Calculated properties

tetragonal BaAg2Sn2 (103) (space group I4/mmm); r²SCAN; surface energy: 0.58 J/m2
orthorhombic CuTa2S4 (space group Pnma); r2SCAN+D4; net moment: 0.00 μB/atom
Cu2MgGeTe4 (space group I-42m); HSE; computed band gap: 0.98 eV
monoclinic Bi3TeS6 (space group P2_1/m), no spin; r2SCAN+rVV10; density: 6.08 g/cm³; cohesive energy: 3.18 eV/atom; states at Fermi level: 0.117 per eV per atom
KHoO2 (space group R-3m), (10-14) surface; r2SCAN+rVV10 (remark: 4f levels left out); semilocal electron affinity: -0.07 eV; semilocal ionisation energy: 4.42 eV
rock-salt SrPo; r2SCAN+rVV10; energy of formation: -1.77 eV/atom
orthorhombic Cs2Zn3S4 (space group Ibam); HSE; computed least direct gap: 3.98 eV
orthorhombic Ca3AlAs3 (space group Pnma); HSE; computed least direct gap: 1.35 eV; computed band gap with spin-orbit coupling: 1.26 eV